HSE predicts that BaZn (Pnma) has a calculated energy gap of 0.00 eV.
HSE predicts that In₃Ga₅As₈ (R3m) (P = 4 GPa) has a calculated energy gap of 0.90 eV.
PBEsol+DMFT predicts that cubic perovskite thallium manganese trifluoride (under uniaxial strain of +1% in the [001] direction) has a calculated energy gap of 4.96 eV.
HSE gives Ta₃Sn (Pm-3n) (P = 2 GPa) a calculated energy gap of 0.00 eV. In experiments on Ta3Sn (A15, Pm-3n) at ambient pressure, the band gap is 0 eV (a metal, no gap).
GGA-PBEsol gives Hg₅STe₄ (Imm2) (+3% biaxial strain in (010), no Poisson relaxation) a calculated energy gap of 0.00 eV.
DSH predicts that strontium hexafluoroplumbate(IV) (R-3) (keeping the BaPbF₆ lattice) has a calculated energy gap of 7.75 eV.
GGA-PBEsol predicts that Zn₃CdGa₂N₂O₄ (P1) has a calculated energy gap of 0.75 eV.
GW (G₀W₀@PBEsol) gives SrCu6F8 (R-3) (+2.25% biaxial strain in the (0001) plane) a calculated energy gap of 1.36 eV.